Simulation summary

Within rev-vdW-DF2, the band of the O-H stretch of OH bonded to Si (one mode per cell) at the reacting site before the step O-SiMe3* + Al2Me6 → O-Al2Me5* + SiMe4 (earlier: SiMe3(NMe2) binds at O-H and loses NMe2 as HNMe2) on α-cristobalite SiO2(101) slab bearing 4.9 single silanols (≡Si-OH) per square nanometer of surface (1.6 nm² supercell) is found to have a mean length of the stretching bonds of 0.975 Å.